First-principles data

wurtzite GaN, H–vacancy complex (H$_{i}$–V$_{Ga}$), charge +1, spin 3/2, about Cs symmetry, nucleus: H with 1 N at 1.02 Å, part of the defect, 2.7 Å from the atom with the most spin by DD-PBE0 on HSE06 geometries (remark: a state with opposed spins is lower; the ground state is unsure) → ¹H isotropic hyperfine coupling constant 0.26 MHz, electron–nuclear dipolar coupling A$_{dip}$ of ¹H (A∥ = A$_{iso}$ + 2A_dip) 1.63 MHz, Voronoi spin population of the atom 0.039 electrons
sinoite (Si$_2$N$_2$O), H–vacancy complex (H$_{i}$–V$_{N}$), charge -1, spin 1/2, about C1 symmetry, nucleus: H with 1 Si at 1.54 Å, part of the defect, 1.54 Å from the atom with the most spin by DD-PBE0 on HSE06 geometries (remark: this charge is never the stable one) → ¹H isotropic hyperfine coupling constant 103 MHz, electron–nuclear dipolar coupling A$_{dip}$ of ¹H (A∥ = A$_{iso}$ + 2A_dip) -4.32 MHz, Voronoi spin population of the atom 0.128 electrons
MgO (space group Fm-3m), interstitial H, charge 0, spin 1/2, about Td symmetry, nucleus: H with 4 Mg at 1.86 to 1.87 Å and 4 O at 1.92 to 1.93 Å, part of the defect and with the most spin by DD-PBE0 on HSE06 geometries (remark: this charge is never the stable one) → ¹H isotropic hyperfine coupling constant 1250 MHz, electron–nuclear dipolar coupling A$_{dip}$ of ¹H (A∥ = A$_{iso}$ + 2A_dip) 0.00 MHz, Voronoi spin population of the atom 0.522 electrons
hafnon (HfSiO$_4$), H–N complex (H$_{i}$–N$_{O}$), charge -1, spin 1/2, about C1 symmetry, nucleus: H with 1 N at 1.03 Å and 1 Hf at 2.39 Å, part of the defect, 2.98 Å from the atom with the most spin by r2SCAN on HSE06 geometries (remark: this charge is never the stable one) → ¹H isotropic hyperfine coupling constant 4.39 MHz, electron–nuclear dipolar coupling A$_{dip}$ of ¹H (A∥ = A$_{iso}$ + 2A_dip) 2.65 MHz, Voronoi spin population of the atom 0.011 electrons
zinc-blende SiGe, H–C complex (H$_{i}$–C$_{Si}$), an ordered alloy, charge 0, spin 1/2, about C3v symmetry, nucleus: H with 1 C at 1.11 Å, part of the defect, 2.16 Å from the atom with the most spin by DD-PBE0 on HSE06 geometries → ¹H isotropic hyperfine coupling constant -16.0 MHz, electron–nuclear dipolar coupling A$_{dip}$ of ¹H (A∥ = A$_{iso}$ + 2A_dip) 15.3 MHz, Voronoi spin population of the atom 0.121 electrons
ZnGaInO$_4$ (space group P2/m), H–vacancy complex (H$_{i}$–V$_{Ga}$), Ga and Zn ordered in rows, charge -1, spin 1/2, about C1 symmetry, nucleus: H with 1 O at 0.98 Å, part of the defect, 2.71 Å from the atom with the most spin by PBEsol on HSE06 geometries (remark: this charge is never the stable one) → ¹H isotropic hyperfine coupling constant 0.03 MHz, electron–nuclear dipolar coupling A$_{dip}$ of ¹H (A∥ = A$_{iso}$ + 2A_dip) 1.60 MHz, Voronoi spin population of the atom -0.001 electrons
monoclinic ZrO$_2$ (space group P2$_1$/c), H–F complex (H$_{i}$–F$_{i}$), charge +1, spin 1/2, about C1 symmetry, nucleus: H with 1 O at 0.97 Å and 1 Zr at 2.42 Å, part of the defect, 4.41 Å from the atom with the most spin by PBEsol on HSE06 geometries → ¹H isotropic hyperfine coupling constant 0.23 MHz, electron–nuclear dipolar coupling A$_{dip}$ of ¹H (A∥ = A$_{iso}$ + 2A_dip) 0.77 MHz, Voronoi spin population of the atom 0.000 electrons
monoclinic HfO$_2$, H–Al complex (H$_{i}$–Al$_{Hf}$), charge +1, spin 1/2, about C1 symmetry, nucleus: H with 1 O at 0.97 Å, part of the defect, 3.09 Å from the atom with the most spin by PBEsol on HSE06 geometries (remark: a lower, rearranged state exists) → ¹H isotropic hyperfine coupling constant -0.59 MHz, electron–nuclear dipolar coupling A$_{dip}$ of ¹H (A∥ = A$_{iso}$ + 2A_dip) 1.59 MHz, Voronoi spin population of the atom 0.001 electrons
beta-SiC, interstitial H atom, 3C polytype, charge 0, spin 1/2, about Cs symmetry, nucleus: H with 1 C at 1.08 Å and 1 Si at 1.66 Å, part of the defect, 1.66 Å from the atom with the most spin by HSE06 (remark: this charge is never the stable one; the cell is far too small for this state) → ¹H isotropic hyperfine coupling constant -5.53 MHz, electron–nuclear dipolar coupling A$_{dip}$ of ¹H (A∥ = A$_{iso}$ + 2A_dip) 4.23 MHz, Voronoi spin population of the atom 0.017 electrons, integrated s spin density inside the atomic PAW sphere -0.001 electrons, integrated p spin density inside the atomic PAW sphere 0.003 electrons
beta-Ga$_2$O$_3$, H–Mg complex (H$_{i}$–Mg$_{Ga}$), charge +1, spin 1/2, on the Ga site with 6 O at a mean 2.00 Å, about C1 symmetry, nucleus: H with 1 O at 0.98 Å, part of the defect, 3.62 Å from the atom with the most spin by PBEsol on HSE06 geometries → ¹H isotropic hyperfine coupling constant 0.04 MHz, electron–nuclear dipolar coupling A$_{dip}$ of ¹H (A∥ = A$_{iso}$ + 2A_dip) 0.92 MHz, Voronoi spin population of the atom 0.000 electrons
α-quartz SiO$_2$ (space group P3$_2$21), H–As complex (H$_{i}$–As$_{Si}$), charge -1, spin 1/2, about C1 symmetry, nucleus: H with 1 O at 0.97 Å, part of the defect, 2.55 Å from the atom with the most spin by r2SCAN on HSE06 geometries (remark: this charge is never the stable one) → ¹H isotropic hyperfine coupling constant 0.09 MHz, electron–nuclear dipolar coupling A$_{dip}$ of ¹H (A∥ = A$_{iso}$ + 2A_dip) 3.75 MHz, Voronoi spin population of the atom 0.015 electrons
alpha-Al2O3 (space group R-3c), C on O's site next to interstitial H, charge 0, spin 1/2, about C1 symmetry, nucleus: H with 1 C at 1.09 Å and 1 Al at 1.86 Å, part of the defect, 1.09 Å from the atom with the most spin by DD-PBE0 on HSE06 geometries → ¹H isotropic hyperfine coupling constant -24.0 MHz, electron–nuclear dipolar coupling A$_{dip}$ of ¹H (A∥ = A$_{iso}$ + 2A_dip) -17.9 MHz, Voronoi spin population of the atom 0.066 electrons
HfZrO4 (space group Pc), interstitial H, polar orthorhombic phase, Hf and Zr in alternate (001) planes, charge 0, spin 1/2, about C1 symmetry, nucleus: H with 1 O at 1.01 Å, 2 Hf at 2.41 to 2.43 Å and 1 Zr at 2.56 Å, part of the defect, 2.56 Å from the atom with the most spin by r2SCAN on HSE06 geometries (remark: this charge is never the stable one) → ¹H isotropic hyperfine coupling constant 31.5 MHz, electron–nuclear dipolar coupling A$_{dip}$ of ¹H (A∥ = A$_{iso}$ + 2A_dip) 18.5 MHz, Voronoi spin population of the atom 0.204 electrons
wurtzite AlN (space group P6$_3$mc), N–H complex (N$_{i}$–H$_{i}$), charge +1, spin 1/2, about C1 symmetry, nucleus: H with 1 N at 1.03 Å, part of the defect, 1.92 Å from the atom with the most spin by HSE06 → ¹H isotropic hyperfine coupling constant -15.1 MHz, electron–nuclear dipolar coupling A$_{dip}$ of ¹H (A∥ = A$_{iso}$ + 2A_dip) 8.86 MHz, Voronoi spin population of the atom 0.012 electrons, integrated s spin density inside the atomic PAW sphere -0.004 electrons, integrated p spin density inside the atomic PAW sphere 0.002 electrons
Si-I, H–Pd complex (H$_{i}$–Pd$_{Si}$), charge 0, spin 1/2, about C1 symmetry, nucleus: H with 1 Pd at 1.66 Å and 1 Si at 1.70 Å, part of the defect, 2.57 Å from the atom with the most spin by r2SCAN on HSE06 geometries → ¹H isotropic hyperfine coupling constant -17.4 MHz, electron–nuclear dipolar coupling A$_{dip}$ of ¹H (A∥ = A$_{iso}$ + 2A_dip) -2.81 MHz, Voronoi spin population of the atom 0.021 electrons
β-Si3N4 (space group P63/m), Ge on Si's site next to interstitial H, charge 0, spin 1/2, about Cs symmetry, nucleus: H with 1 N at 1.00 Å, part of the defect, 2.36 Å from the atom with the most spin by HSE06 (remark: this charge is never the stable one) → ¹H isotropic hyperfine coupling constant 0.24 MHz, electron–nuclear dipolar coupling A$_{dip}$ of ¹H (A∥ = A$_{iso}$ + 2A_dip) 1.58 MHz, Voronoi spin population of the atom 0.001 electrons
hexagonal La$_2$O$_3$, H–H complex (H$_{i}$–H$_{i}$), charge -1, spin 1/2, about C2 symmetry, nucleus: H with 6 O at 2.46 to 2.47 Å and 6 La at 2.71 to 2.77 Å, part of the defect and with the most spin by PBEsol on HSE06 geometries (remark: this charge is never the stable one) → ¹H isotropic hyperfine coupling constant 939 MHz, electron–nuclear dipolar coupling A$_{dip}$ of ¹H (A∥ = A$_{iso}$ + 2A_dip) 1.92 MHz, Voronoi spin population of the atom 0.551 electrons
zinc-blende GaAs, H–vacancy complex (H$_{i}$–V$_{As}$), charge +1, spin 1/2, about Cs symmetry, nucleus: H with 1 Ga at 1.60 Å, part of the defect, 2.79 Å from the atom with the most spin by DD-PBE0 on HSE06 geometries (remark: this charge is never the stable one) → ¹H isotropic hyperfine coupling constant 23.1 MHz, electron–nuclear dipolar coupling A$_{dip}$ of ¹H (A∥ = A$_{iso}$ + 2A_dip) 4.83 MHz, Voronoi spin population of the atom 0.091 electrons